Computed values

According to transition-state theory on optB88-vdW//r2SCAN+rVV10, the reaction Ru(tmm)(CO)3 → Ru(tmm)(CO)2* + CO* (Ru(tmm)(CO)3 = tricarbonyl(trimethylenemethane)ruthenium) at a full inhibitor layer of pentanenitrile (bound by BuCN → C5H8N* + ½ H2; 2.8 per nm²) on clean TiN(100) surface (at a gas pressure of 10 Pa, in a 1.78 nm² simulation cell) (remark: not checked against measurements; from a constrained structure, not a true saddle; its electronic state is in doubt; with estimated vibrations) has an activation energy of the reaction from the adsorbed state, from the local Arrhenius slope at 250 °C of 1.47 eV, a log10[k(250 °C)/s⁻¹] for the adsorbed precursor state reacting of -1.1 and a log10 of the one-way (forward) rate per site in s⁻¹ at 250 °C, with no reverse reaction of -6.5.
At the transition-state theory on rev-vdW-DF2//r2SCAN+rVV10 level, the reaction Hf(MeCp)2Me2 → C14H19Hf* + H* (by C-H scission; Hf(MeCp)2Me2 = dimethylbis(methylcyclopentadienyl)hafnium) at a full inhibitor layer of butanethiol (bound by BuSH → C4H9S* + ½ H2; 5.7 per nm²), less one molecule per cell, on clean Ru(0001) surface (at a gas pressure of 10 Pa, in a 1.57 nm² simulation cell) (remark: not checked against measurements; with estimated vibrations) shows an activation energy of the reaction from the adsorbed state, from the local Arrhenius slope at 250 °C of 1.85 eV, a log10[k(250 °C)/s⁻¹] for the adsorbed precursor state reacting of -6.5, a log10 of the reverse rate constant in s⁻¹ at 250 °C of 5.9 and a log10 of the reaction probability at 250 °C of -19.9.
According to transition-state theory on r2SCAN+rVV10, the reaction HfCl4 → HfCl3* + Cl* at a full inhibitor layer of pyridine (bound by pyridine → C5H4N* + H*; 3.8 per nm²), less one molecule per cell, on bare C54-TiSi2(001) (1.57 nm² cell, gas at 10 Pa) (remark: not checked against measurements; a higher saddle may lie on the way; the slab has a lower form; with estimated vibrations) has an activation energy of the reaction from the adsorbed state, from the local Arrhenius slope at 250 °C of 1.58 eV, a log10[k(250 °C)/s⁻¹] for the adsorbed precursor state reacting of -2.1 and a log10 of the one-way (forward) rate per site in s⁻¹ at 250 °C, with no reverse reaction of -2.1.
According to transition-state theory on rev-vdW-DF2//r2SCAN+rVV10, the reaction CoCp2 → C10H9Co* + H* (by C-H scission; CoCp2 = bis(cyclopentadienyl)cobalt) at a full inhibitor layer of acetic acid (bound by AcOH → C2H3O2* + ½ H2; 6.8 per nm²) on bare Co(0001) (1.47 nm² cell, gas at 10 Pa) (remark: not checked against measurements; an unconfirmed saddle; its electronic state is in doubt; the inhibitors move aside, over an unknown barrier; with estimated vibrations) has an activation energy of the reaction from the adsorbed state, from the local Arrhenius slope at 250 °C of 2.50 eV, a log10[k(250 °C)/s⁻¹] for the adsorbed precursor state reacting of -12.9, a log10 of the reverse rate constant in s⁻¹ at 250 °C of 6.8 and a log10 of the reaction probability at 250 °C of -27.7.
According to transition-state theory on r2SCAN+rVV10, the reaction MoCl5 → MoCl3* + Cl* + Cl* (in which further bonds part too) on bare tetragonal W2N(001), of the β-Mo2N type (1.46 nm² cell, gas at 10 Pa) (remark: this method missed its lab check on sticking probabilities; the slab has a lower form) has an activation energy of the reaction from the adsorbed state, from the local Arrhenius slope at 250 °C of 0.39 eV, a log10 of the forward prefactor in s⁻¹ at 250 °C, with the adsorbed state as the initial state of 13.0, a log10[k(250 °C)/s⁻¹] for the adsorbed precursor state reacting of 9.2 and a log10 of the one-way (forward) rate per site in s⁻¹ at 250 °C, with no reverse reaction of 4.1.
At the transition-state theory on r2SCAN+rVV10 level, the reaction N-H* + Hf(NMe2)4 → N-Hf(NMe2)3* + HNMe2 (Hf(NMe2)4 = tetrakis(dimethylamido)hafnium) at a full inhibitor layer of (3-aminopropyl)triethoxysilane (bound by APTES → SiC9H22NO3* + H*; 1.7 per nm²), less one molecule per cell, on a-Si3N4 with an areal density of 4.3 per nm² for NH2 and 4.3 per nm² for NH (at a gas pressure of 10 Pa, in a 1.16 nm² simulation cell) (remark: not checked against measurements; its edge-sharing tetrahedra may be unusually reactive; one patch of a glass that a learned potential made; the slab has a lower form; with estimated vibrations) shows an activation energy of the reaction from the adsorbed state, from the local Arrhenius slope at 250 °C of 0.31 eV, a log10 of the forward prefactor in s⁻¹ at 250 °C, with the adsorbed state as the initial state of 13.1, a log10[k(250 °C)/s⁻¹] for the adsorbed precursor state reacting of 10.1, a log10 of the reverse rate constant in s⁻¹ at 250 °C of 10.8 and a log10 of the reaction probability at 250 °C of -5.2.
At the transition-state theory on rev-vdW-DF2//r2SCAN+rVV10 level, the reaction Hf(NEtMe)4 → C12H31HfN4* + H* (by C-H scission, on the surface's metal atoms; Hf(NEtMe)4 = tetrakis(ethylmethylamido)hafnium) on molybdenum (110) surface with an ordered (2×1) oxygen adlayer in three-fold hollows at half-monolayer coverage (at a gas pressure of 10 Pa, in a 1.12 nm² simulation cell) (remark: this method missed its lab check on sticking probabilities; crowded by its periodic images; other bonds change too; with estimated vibrations) shows an activation energy of the reaction from the adsorbed state, from the local Arrhenius slope at 250 °C of 0.25 eV, a log10[k(250 °C)/s⁻¹] for the adsorbed precursor state reacting of 11.3, a log10 of the reverse rate constant in s⁻¹ at 250 °C of 11.5 and a log10 of the reaction probability at 250 °C of 0.0.
According to transition-state theory on HSE06-D3(BJ)//r2SCAN+rVV10, the reaction Ru(C6H6)(chd·H)* + H2 → Ru(chd·H)(H2)* + C6H6 on amorphous MoO3 with 4.1 OH per nm² (a model of molybdenum's native oxide), carrying the product of O-H* + Ru(C6H6)(chd) → O-Ru(C6H6)(chd·H)* (at a gas pressure of 10 Pa, in a 1.46 nm² simulation cell) (remark: not checked against measurements; a lower path may exist; from a constrained structure, not a true saddle; its electronic state is in doubt; one patch of a glass that a learned potential made; the precursor's own reaction is doubtful; with estimated vibrations) has an activation energy of the reaction from the adsorbed state, from the local Arrhenius slope at 250 °C of 1.71 eV, a log10[k(250 °C)/s⁻¹] for the adsorbed precursor state reacting of -5.1 and a log10 of the reaction probability at 250 °C of -18.1.
According to transition-state theory on r2SCAN+rVV10, the reaction Mo(NMe2)3* + H2 → MoH(NMe2)2* + HNMe2 on methylated amorphous SiO2 (a model of SiOCH), with 2.8 Si-CH3 and 1.4 OH per nm², carrying the product of O-H* + Mo(NMe2)4 → O-Mo(NMe2)3* + HNMe2 (at a gas pressure of 10 Pa, in a 1.45 nm² simulation cell) (remark: not checked against measurements; a bond of the adsorbed molecule is much longer than in the gas; one patch of a glass that a learned potential made; the reference surface isn't in its lowest form; the reference surface relaxed to a lower form; the slab may have a lower form) has an activation energy of the reaction from the adsorbed state, from the local Arrhenius slope at 250 °C of 1.15 eV, a log10 of the forward prefactor in s⁻¹ at 250 °C, with the adsorbed state as the initial state of 12.9 and a log10[k(250 °C)/s⁻¹] for the adsorbed precursor state reacting of 1.8.
According to transition-state theory on r2SCAN+rVV10, the reaction MoH2(C5H5)* + H2 → MoH3* + CpH on AlN(0001), with NH2 on three in four of the top Al atoms and NH3 on the rest, carrying the product of N-H* + MoCp2H2 → N-MoH2(C5H5)* + CpH (at a gas pressure of 10 Pa, in a 1.00 nm² simulation cell) (remark: not checked against measurements; a higher saddle may lie on the way; a spin crossing wasn't calculated; the polar slab has an unscreened field; the precursor's own reaction is doubtful) has an activation energy of the reaction from the adsorbed state, from the local Arrhenius slope at 250 °C of 1.27 eV, a log10 of the forward prefactor in s⁻¹ at 250 °C, with the adsorbed state as the initial state of 9.9, a log10[k(250 °C)/s⁻¹] for the adsorbed precursor state reacting of -2.4, a log10 of the reverse rate constant in s⁻¹ at 250 °C of 1.1 and a log10 of the one-way (forward) rate per site in s⁻¹ at 250 °C, with no reverse reaction of -10.2.
According to transition-state theory on HSE06-D3(BJ)//r2SCAN+rVV10, the reaction [C4H9S]* + Ru(EtCp)2 → EtCp* + [C4H9S]Ru(EtCp) (Ru(EtCp)2 = bis(ethylcyclopentadienyl)ruthenium) at a full inhibitor layer of butanethiol (bound by BuSH + OH* → C4H9S* + H2O; 5.5 per nm²) on hydroxylated wurtzite ZnO(0001), with 5.6 bridging OH per nm² (1.44 nm² cell, gas at 10 Pa) (remark: not checked against measurements; from a constrained structure, not a true saddle; the polar slab has an unscreened field; with estimated vibrations) has an activation energy of the reaction from the adsorbed state, from the local Arrhenius slope at 250 °C of 8.73 eV, a log10[k(250 °C)/s⁻¹] for the adsorbed precursor state reacting of -70.5 and a log10 of the reaction probability at 250 °C of -85.1.
At the transition-state theory on rev-vdW-DF2//r2SCAN+rVV10 level, the reaction Ru(chd)(CO)3 → Ru(chd)(CO)2* + CO* (Ru(chd)(CO)3 = tricarbonyl(1,3-cyclohexadiene)ruthenium) at a full inhibitor layer of 3-hexyne (bound by hexyne → C6H9* + ½ H2; 2.7 per nm²), less one molecule per cell, on clean Cu(111) surface (at a gas pressure of 10 Pa, in a 1.48 nm² simulation cell) (remark: not checked against measurements; the inhibitors move aside, over an unknown barrier; with estimated vibrations) shows an activation energy of the reaction from the adsorbed state, from the local Arrhenius slope at 250 °C of 0.56 eV, a log10[k(250 °C)/s⁻¹] for the adsorbed precursor state reacting of 7.1, a log10 of the reverse rate constant in s⁻¹ at 250 °C of 6.2 and a log10 of the one-way (forward) rate per site in s⁻¹ at 250 °C, with no reverse reaction of -1.1.
According to transition-state theory on optB88-vdW//r2SCAN+rVV10, the reaction [C6H5FN]* + MoCl5 → Cl* + [C6H5FN]MoCl4 at a full inhibitor layer of FC6H4NH2 (bound by FC6H4NH2 + OH* → C6H5NF* + H2O; 3.6 per nm²) on amorphous Al2O3 surface bearing 7.2 OH groups per nm² (at a gas pressure of 10 Pa, in a 1.11 nm² simulation cell) (remark: not checked against measurements; from a constrained structure, not a true saddle; one patch of a glass that a learned potential made; the adsorbed precursor is ionized, so this holds only at about one per cell; the constraint may raise the top; the slab has a lower form; with estimated vibrations) has an activation energy of the reaction from the adsorbed state, from the local Arrhenius slope at 400 °C of 1.53 eV and a log10[k(400 °C)/s⁻¹] for the adsorbed precursor state reacting of -1.1.
According to transition-state theory on optB88-vdW//r2SCAN+rVV10, the reaction MoCl5 → MoCl4* + Cl* at a full inhibitor layer of acetylacetone (enol) (bound by Hacac + OH* → C5H7O2* + H2O; 3.3 per nm²), less one molecule per cell, on amorphous HfO2 surface bearing 6.7 OH groups per nm² (at a gas pressure of 10 Pa, in a 1.19 nm² simulation cell) (remark: not checked against measurements; from a constrained structure, not a true saddle; one patch of a glass that a learned potential made; the inhibitors move aside, over an unknown barrier; the top may be a constrained point on the way into the layer; with estimated vibrations) has an activation energy of the reaction from the adsorbed state, from the local Arrhenius slope at 400 °C of 0.34 eV, a log10[k(400 °C)/s⁻¹] for the adsorbed precursor state reacting of 9.5 and a log10 of the one-way (forward) rate per site in s⁻¹ at 400 °C, with no reverse reaction of 3.2.
According to transition-state theory on r2SCAN+rVV10, the reaction O-H* + Hf(NMe2)4 → O-Hf(NMe2)3* + HNMe2 (Hf(NMe2)4 = tetrakis(dimethylamido)hafnium) at a full inhibitor layer of (dimethylamino)trimethylsilane (bound by SiMe3(NMe2) + H* → SiC3H9* + C2H7N; 2.5 per nm²), less one molecule per cell, on amorphous Si2N2O substrate exposing 1.7 NH2, 3.4 OH and 3.4 NH sites per square nanometer (at a gas pressure of 10 Pa, in a 1.18 nm² simulation cell) (remark: not checked against measurements; its edge-sharing tetrahedra may be unusually reactive; one patch of a glass that a learned potential made; the slab has a lower form; with estimated vibrations) has an activation energy of the reaction from the adsorbed state, from the local Arrhenius slope at 250 °C of 0.45 eV, a log10 of the forward prefactor in s⁻¹ at 250 °C, with the adsorbed state as the initial state of 8.5, a log10[k(250 °C)/s⁻¹] for the adsorbed precursor state reacting of 4.2, a log10 of the reverse rate constant in s⁻¹ at 250 °C of 6.4 and a log10 of the reaction probability at 250 °C of -8.0.
At the transition-state theory on rev-vdW-DF2//r2SCAN+rVV10 level, the reaction Hf(NMe2)4 → C8H23HfN4* + H* (by C-H scission; Hf(NMe2)4 = tetrakis(dimethylamido)hafnium) at a full inhibitor layer of phenol (bound by phenol → C6H5O* + ½ H2; 2.7 per nm²), less one molecule per cell, on clean W(110) surface (at a gas pressure of 10 Pa, in a 1.48 nm² simulation cell) (remark: not checked against measurements; an unconfirmed saddle; its electronic state is in doubt; with estimated vibrations) shows an activation energy of the reaction from the adsorbed state, from the local Arrhenius slope at 250 °C of 0.45 eV, a log10[k(250 °C)/s⁻¹] for the adsorbed precursor state reacting of 4.2, a log10 of the reverse rate constant in s⁻¹ at 250 °C of 3.3 and a log10 of the reaction probability at 250 °C of -7.6.
At the transition-state theory on optB88-vdW//r2SCAN+rVV10 level, the reaction Mo(C6H6)* + H2 → Mo(H2)* + C6H6 (with the co-reactant's H-H bond parted) on amorphous TiO2 (4.1 OH/nm²) after the reaction Mo(C6H6)2 → Mo(C6H6)* + C6H6 (at a gas pressure of 10 Pa, in a 1.46 nm² simulation cell) (remark: not checked against measurements; a lower path may exist; a spin crossing wasn't calculated; one patch of a glass that a learned potential made; the precursor's own reaction is doubtful) shows an activation energy of the reaction from the adsorbed state, from the local Arrhenius slope at 250 °C of 1.02 eV, a log10[k(250 °C)/s⁻¹] for the adsorbed precursor state reacting of 3.2 and a log10 of the reaction probability at 250 °C of -9.7.
At the transition-state theory on rev-vdW-DF2//r2SCAN+rVV10 level, the reaction Ru(chd)(CO)2* + H2 → Ru(chd)(CO)2(H2) (which leaves the surface) on a-Ta2O5 (4.7 OH nm⁻²) bearing Ru(chd)(CO)2* from Ru(chd)(CO)3 → Ru(chd)(CO)2* + CO (at a gas pressure of 10 Pa, in a 1.27 nm² simulation cell) (remark: not checked against measurements; one patch of a glass that a learned potential made; the precursor's own reaction is doubtful; the saddle may be that of another motion; the slab has a lower form) shows an activation energy of the reaction from the adsorbed state, from the local Arrhenius slope at 250 °C of 0.54 eV, a log10[k(250 °C)/s⁻¹] for the adsorbed precursor state reacting of 7.0, a log10 of the reverse rate constant in s⁻¹ at 250 °C of 8.5 and a log10 of the reaction probability at 250 °C of -5.8.
At the transition-state theory on optB88-vdW//r2SCAN+rVV10 level, the reaction PH2(tBu) → PH(tBu)* + H* (PH2(tBu) = (tert-butyl)phosphine) on H/Si0.5Ge0.5(100)-(2×1) (two H per dimer, one on each atom) (at a gas pressure of 10 Pa, in a 1.22 nm² simulation cell) (remark: r2SCAN+rVV10 missed its lab check on sticking probabilities; one random arrangement of the alloy) shows an activation energy of the reaction from the adsorbed state, from the local Arrhenius slope at 250 °C of 0.81 eV, a log10[k(250 °C)/s⁻¹] for the adsorbed precursor state reacting of 4.2, a log10 of the reverse rate constant in s⁻¹ at 250 °C of 4.4 and a log10 of the one-way (forward) rate per site in s⁻¹ at 250 °C, with no reverse reaction of -4.1.
According to transition-state theory on optB88-vdW//r2SCAN+rVV10, the reaction Si-H* + MoO2Cl2 → Si-MoO2Cl* + HCl (with one of its O inserted into a bond of the surface) on Si(100)-(2×1):H with one H per dimer atom (at a gas pressure of 10 Pa, in a 1.18 nm² simulation cell) (remark: r2SCAN+rVV10 missed its lab check on sticking probabilities; a lower, reacted state exists; a spin crossing wasn't calculated; a structure isn't fully relaxed; other bonds change too; the saddle may be that of another motion; with estimated vibrations) has an activation energy of the reaction from the adsorbed state, from the local Arrhenius slope at 250 °C of 1.09 eV, a log10[k(250 °C)/s⁻¹] for the adsorbed precursor state reacting of 2.4, a log10 of the reverse rate constant in s⁻¹ at 250 °C of 9.8 and a log10 of the reaction probability at 250 °C of -10.2.
According to transition-state theory on rev-vdW-DF2//r2SCAN+rVV10, the reaction O-H* + MoO2Cl2 → O-MoO2Cl* + HCl on GaN(0001) with 0.75 ML OH + 0.25 ML H2O on the surface Ga atoms (at a gas pressure of 10 Pa, in a 1.05 nm² simulation cell) (remark: this method missed its lab check on sticking probabilities; a lower path may exist; includes a rearrangement of the surface; other bonds change too; the polar slab has an unscreened field; the slab has a lower form) has an activation energy of the reaction from the adsorbed state, from the local Arrhenius slope at 250 °C of 0.90 eV and a log10[k(250 °C)/s⁻¹] for the adsorbed precursor state reacting of 4.0.
At the transition-state theory on optB88-vdW//r2SCAN+rVV10 level, the reaction [C6H6N]* + MoCl5 → Cl* + [C6H6N]MoCl4 at a full inhibitor layer of aniline (bound by aniline + OH* → C6H6N* + H2O; 3.3 per nm²) on hydroxylated hexagonal La2O3(0001), with 10.0 OH per nm² (1.20 nm² cell, gas at 10 Pa) (remark: not checked against measurements; from a constrained structure, not a true saddle; the adsorbed precursor is ionized, so this holds only at about one per cell; the constraint may raise the top; the slab has a lower form; the surface has many forms, and lower ones may exist; with estimated vibrations) shows an activation energy of the reaction from the adsorbed state, from the local Arrhenius slope at 400 °C of 0.34 eV and a log10[k(400 °C)/s⁻¹] for the adsorbed precursor state reacting of 8.6.
According to transition-state theory on r2SCAN+rVV10, the reaction Ru(PhEt)* + H2 → Ru(H2)* + PhEt on amorphous WO3 with 4.1 OH per nm² (a model of tungsten's native oxide), carrying the product of Ru(PhEt)(Et-chd) → Ru(PhEt)* + Et-chd (at a gas pressure of 10 Pa, in a 1.46 nm² simulation cell) (remark: not checked against measurements; a lower path may exist; a spin crossing wasn't calculated; one patch of a glass that a learned potential made; the precursor's own reaction is doubtful; the products lie above the transition state; the saddle covers only an earlier part of the step) has an activation energy of the reaction from the adsorbed state, from the local Arrhenius slope at 250 °C of 0.55 eV, a log10 of the forward prefactor in s⁻¹ at 250 °C, with the adsorbed state as the initial state of 12.5, a log10[k(250 °C)/s⁻¹] for the adsorbed precursor state reacting of 7.2 and a log10 of the reaction probability at 250 °C of -18.0.
According to transition-state theory on rev-vdW-DF2//r2SCAN+rVV10, the reaction MoO2Cl2 → MoO2Cl* + Cl* on pristine NiSi(010) in the Pnma setting, where b is the smallest lattice parameter (at a gas pressure of 10 Pa, in a 1.13 nm² simulation cell) (remark: this method missed its lab check on sticking probabilities; a higher saddle may lie on the way; a structure isn't fully relaxed; includes a rearrangement of the surface; its electronic state is in doubt; the adsorbed molecule has a nearly broken bond; the path was followed in a higher electronic state; the saddle may be that of another motion; the slab has a lower form) has an activation energy of the reaction from the adsorbed state, from the local Arrhenius slope at 250 °C of 1.35 eV, a log10[k(250 °C)/s⁻¹] for the adsorbed precursor state reacting of -0.5 and a log10 of the one-way (forward) rate per site in s⁻¹ at 250 °C, with no reverse reaction of -0.5.
According to transition-state theory on rev-vdW-DF2//r2SCAN+rVV10, the reaction Ru(EtCp)2 → C14H17Ru* + H* (by C-H scission; Ru(EtCp)2 = bis(ethylcyclopentadienyl)ruthenium) at a full inhibitor layer of acetylacetone (enol) (bound by Hacac + OH* → C5H7O2* + H2O; 2.5 per nm²), less one molecule per cell, on Ru(0001) surface covered by disordered RuO2 with 3.8 OH/nm² (Ru native-oxide model) (at a gas pressure of 10 Pa, in a 1.57 nm² simulation cell) (remark: not checked against measurements; its electronic state is in doubt; one patch of a glass that a learned potential made; with estimated vibrations) has an activation energy of the reaction from the adsorbed state, from the local Arrhenius slope at 250 °C of 2.08 eV, a log10[k(250 °C)/s⁻¹] for the adsorbed precursor state reacting of -6.5, a log10 of the reverse rate constant in s⁻¹ at 250 °C of 3.2 and a log10 of the one-way (forward) rate per site in s⁻¹ at 250 °C, with no reverse reaction of -11.0.